Simulation summary

vdW-DF3-opt1 gives ZrPt$_{8}$ (I4/mmm) (remark: doubtful: it includes the strain energy of another functional's geometry) a formation energy of -0.52 eV per atom.
AM05 predicts that Sr2Ni4Mg5Zn (Cmmm) (remark: doubtful: it includes the strain energy of another functional's geometry) has a formation energy of -0.01 eV per atom.
r2SCAN+SOC gives Ca$_{4}$Ag$_{16}$Bi$_{3}$Sb (P$\bar{4}$3m) (remark: doubtful: it includes the strain energy of another functional's geometry) a formation energy of -0.23 eV per atom.
LDA gives CoPdNi$_{3}$ (R3m) (remark: doubtful: it includes the strain energy of another functional's geometry) a formation energy of 0.11 eV per atom.
rVV10 gives MoWPt4Ni3 (Cm) (remark: doubtful: it includes the strain energy of another functional's geometry) a formation energy of -0.20 eV per atom.
HSE06 predicts that MgCu$_{2}$SiS$_{2}$TeSe (Cm) has a formation energy of -0.67 eV per atom.
r2SCAN+rVV10 predicts that Ti2ZrMoSeS7 (Cm) has a formation energy of -1.38 eV per atom.
r²SCAN gives MnAu$_{5}$Cu$_{6}$ (Immm) a formation energy of -0.08 eV per atom.
rVV10 predicts that Mg$_{5}$AuZn$_{2}$ (I4/mcm) (remark: doubtful: it includes the strain energy of another functional's geometry) has a formation energy of -0.21 eV per atom.
PBEsol gives Sn$_{4}$Hg$_{2}$SeS$_{2}$Te$_{3}$ (Pm) a formation energy of -0.27 eV per atom.
N12 gives Pd$_{7}$Sn$_{8}$ (P2/m) (remark: doubtful: it includes the strain energy of another functional's geometry) a formation energy of -0.56 eV per atom.
LDA predicts that Sc2ZrCoCu2Al3 (Amm2) (remark: doubtful: it includes the strain energy of another functional's geometry) has a formation energy of -0.50 eV per atom.
HSE06 gives LiMnZrS$_{4}$ (Imma) (remark: doubtful: it includes the strain energy of another functional's geometry) a formation energy of -1.32 eV per atom.
PBEsol predicts that Sr3GeO (Pnma) has a formation energy of -1.48 eV per atom.
HSE06 gives MnIr2Al4 (R-3m) (remark: doubtful: it includes the strain energy of another functional's geometry) a formation energy of -0.87 eV per atom.
r2SCAN+D3(BJ)+SOC gives La4Ag3AuSi4 (Imm2) (remark: doubtful: it includes the strain energy of another functional's geometry) a formation energy of -0.71 eV per atom.